r2SCAN+SOC run on Ba2As (Fm-3m), (110) surface, t_film = 8.2 Å (remark: doubtful: it includes the strain energy of another functional's geometry) finished: surface energy = 0.51 J/m^2
HSE06 hybrid DFT run on Zn3HgS3Te (P3m1), (11-20) surface, t_film = 8.0 Å finished: EA = 3.78 eV
r2SCAN+rVV10 run on Ba3Ti2O6 (I4/mmm), neutral Ba vacancy (9-fold site), 44-atom cell finished: density of electronic states g(E) within roughly 0.4 eV on either side of the Fermi level = 0.321 states/eV per atom
HSEsol run on Fe2Co2PtNi (P-3m1), (10-10) surface, 14.0 Å film finished: computed bandgap energy = 0.00 eV